DFT results

compound & symmetry & case & functional & remark & result \\
\hline
sapphire (alumina) & - & N substituting for O next to Zn substituting for Al, charge 0, spin 1, about C1 symmetry, nucleus: N with 3 Al at 1.90 to 2.23 Å and 1 Zn at 2.28 Å, part of the defect and with the most spin & r2SCAN on HSE06 geometries & in a test radical the isotropic part was over 25% off the all-electron value & a$_{iso}$(¹⁴N) 37.8 MHz; ¹⁴N dipolar HFCC A$_{dip}$ (A∥ = A$_{iso}$ + 2A_dip) -19.0 MHz \\
wurtzite AlN & P63mc & Ti on Al's site next to Zn on Al's site, charge +1, spin 1/2, about Cs symmetry, nucleus: N with 4 Al at 1.89 to 1.90 Å, 2.93 Å from the atom with the most spin, mean of 2 alike & DD-PBE0 on HSE06 geometries & - & a$_{iso}$(¹⁴N) 2.38 MHz; ¹⁴N dipolar HFCC A$_{dip}$ (A∥ = A$_{iso}$ + 2A_dip) 2.49 MHz; ¹⁴N quadrupole coupling constant e²qQ/h 0.29 MHz; ∫(ρ↑ − ρ↓) dV over the atom's Voronoi cell 0.044 electrons \\
h-BN & P63/mmc & C on N's site next to C on N's site, at the measured lattice, charge -1, spin 1/2, about C2v symmetry, nucleus: N with 3 B at 1.43 to 1.46 Å, 2.53 Å from the atom with the most spin, mean of 2 alike & PBEsol on HSE06 geometries & - & a$_{iso}$(¹⁴N) 0.20 MHz; ¹⁴N dipolar HFCC A$_{dip}$ (A∥ = A$_{iso}$ + 2A_dip) 1.19 MHz; ¹⁴N quadrupole coupling constant e²qQ/h -0.55 MHz; ∫(ρ↑ − ρ↓) dV over the atom's Voronoi cell 0.023 electrons \\
wurtzite GaN & P63mc & Pt on Ga's site, charge +2, spin 1/2, about Cs symmetry, nucleus: N with 1 Pt at 1.96 Å and 3 Ga at 2.01 to 2.03 Å, 1.96 Å from the atom with the most spin & DD-PBE0 on HSE06 geometries & - & a$_{iso}$(¹⁴N) 1.82 MHz; ¹⁴N dipolar HFCC A$_{dip}$ (A∥ = A$_{iso}$ + 2A_dip) 3.63 MHz; ¹⁴N quadrupole coupling constant e²qQ/h 4.37 MHz; ∫(ρ↑ − ρ↓) dV over the atom's Voronoi cell 0.063 electrons \\
beta-silicon nitride & P6$_3$/m & Os substituting for Si, charge -1, spin 1/2, about Cs symmetry, nucleus: N with 2 Si at 1.67 Å and 1 Os at 1.89 Å, 1.89 Å from the atom with the most spin & DD-PBE0 on HSE06 geometries & - & a$_{iso}$(¹⁴N) 7.47 MHz; ¹⁴N dipolar HFCC A$_{dip}$ (A∥ = A$_{iso}$ + 2A_dip) 3.00 MHz; ¹⁴N quadrupole coupling constant e²qQ/h 0.54 MHz; ∫(ρ↑ − ρ↓) dV over the atom's Voronoi cell 0.050 electrons \\
MgO (magnesium oxide) & Fm-3m & N substituting for O next to a Mg vacancy, charge -1, spin 1, about C2v symmetry, nucleus: N with 5 Mg at 2.19 to 2.24 Å, part of the defect and with the most spin & DD-PBE0 on HSE06 geometries & - & a$_{iso}$(¹⁴N) 14.7 MHz; ¹⁴N dipolar HFCC A$_{dip}$ (A∥ = A$_{iso}$ + 2A_dip) -20.2 MHz; ¹⁴N quadrupole coupling constant e²qQ/h -7.56 MHz; ∫(ρ↑ − ρ↓) dV over the atom's Voronoi cell 1.676 electrons \\
sinoite (disilicon dinitride oxide) & - & N-on-O antisite defect next to a N-on-O antisite defect, charge -1, spin 1/2, about Cs symmetry, nucleus: N with 3 Si at 1.72 to 1.73 Å, 2.65 Å from the atom with the most spin, mean of 2 alike & PBEsol on HSE06 geometries & this charge is never the stable one & a$_{iso}$(¹⁴N) 6.99 MHz; ¹⁴N dipolar HFCC A$_{dip}$ (A∥ = A$_{iso}$ + 2A_dip) 3.31 MHz; ¹⁴N quadrupole coupling constant e²qQ/h -1.67 MHz; ∫(ρ↑ − ρ↓) dV over the atom's Voronoi cell 0.063 electrons \\
HfO$_2$ (hafnium oxide) & Pca2$_1$ & N substituting for O next to Zr substituting for Hf, charge 0, spin 1/2, on the O site with 3 Hf at a mean 2.10 Å, about C1 symmetry, nucleus: N with 2 Hf at 2.10 to 2.18 Å and 1 Zr at 2.19 Å, part of the defect and with the most spin & hybrid DFT (HSE06) & the electron may be partly the host's own & a$_{iso}$(¹⁴N) 18.6 MHz; ¹⁴N dipolar HFCC A$_{dip}$ (A∥ = A$_{iso}$ + 2A_dip) 37.0 MHz; ¹⁴N quadrupole coupling constant e²qQ/h 6.08 MHz; η 0.15; ∫(ρ↑ − ρ↓) dV over the atom's Voronoi cell 0.842 electrons; spin-up minus spin-down s occupation in the atom's PAW sphere 0.017 electrons \\
monoclinic zirconia & P2$_1$/c & N substituting for O next to Nb substituting for Zr, charge -1, spin 1/2, on the O site with 4 Zr at a mean 2.21 Å, about C1 symmetry, nucleus: N with 1 Nb at 2.04 Å and 3 Zr at 2.14 to 2.21 Å, part of the defect, 2.04 Å from the atom with the most spin & hybrid DFT (HSE06) & - & a$_{iso}$(¹⁴N) -2.59 MHz; ¹⁴N dipolar HFCC A$_{dip}$ (A∥ = A$_{iso}$ + 2A_dip) 0.73 MHz; ¹⁴N quadrupole coupling constant e²qQ/h -0.74 MHz; η 0.80; ∫(ρ↑ − ρ↓) dV over the atom's Voronoi cell 0.009 electrons; spin-up minus spin-down s occupation in the atom's PAW sphere -0.001 electrons \\